First-principles data

r²SCAN gives tetragonal TaBe2B2 in I4/mmm a calculated density of 8.53 g/cm3, an E_compound − E_competing phases of 51 meV per atom, an E_coh of 5.98 eV per atom and a DOS at E_F of 0.28 per eV per atom.

rev-vdW-DF2 gives rhombohedral YInSe2 in R-3m a calculated density of 5.33 g/cm3 and an E_compound − E_competing phases of -5 meV per atom.

r²SCAN+D4 gives orthorhombic AuSH in Aem2 a calculated density of 7.02 g/cm3 and an E_compound − E_competing phases of -21 meV per atom.

GGA-PBEsol gives orthorhombic SrZn4Al in Cmmm a calculated density of 5.74 g/cm3 and a DOS at E_F of 0.29 per eV per atom.

r²SCAN+rVV10 gives tetragonal indium monosulfide (InS) in I4/mmm a calculated density of 5.54 g/cm3 and an E_coh of 3.54 eV per atom. Experimentally, InS (Pnnm) has a density of 5.18 g/cm³.

r²SCAN gives tetragonal BaAc2PdO5 in P4/mbm a calculated density of 8.53 g/cm3, an E_compound − E_competing phases of -6 meV per atom and an E_coh of 5.87 eV per atom.

optB86b-vdW predicts that hexagonal NbHSe2 in P63/mmc has a calculated density of 6.14 g/cm3 and an E_compound − E_competing phases of -52 meV per atom.

r²SCAN+rVV10 gives LaRhC2 in Amm2 a calculated density of 7.41 g/cm3, an E_compound − E_competing phases of 20 meV per atom, an E_coh of 6.80 eV per atom and a DOS at E_F of 0.15 per eV per atom.

r²SCAN gives MgHf3N4 in Pm-3m a calculated density of 11.33 g/cm3, an E_compound − E_competing phases of -18 meV per atom, an E_coh of 6.82 eV per atom and a DOS at E_F of 0.14 per eV per atom.

r²SCAN gives CuZnS4 in P21/c a calculated density of 4.23 g/cm3, an E_compound − E_competing phases of 92 meV per atom, an E_coh of 3.20 eV per atom and a DOS at E_F of 0.30 per eV per atom.

r²SCAN+rVV10 predicts that rhombohedral ScInO2 in R-3m has a calculated density of 5.62 g/cm3, an E_coh of 5.89 eV per atom and a DOS at E_F of 0.043 per eV per atom.

r²SCAN+rVV10 predicts that orthorhombic palladium disulfide has a calculated density of 4.95 g/cm3, an E_compound − E_competing phases of -30 meV per atom and an E_coh of 3.88 eV per atom. Measurements on PdS2 (Pbca) find a density of 4.75 g/cm³.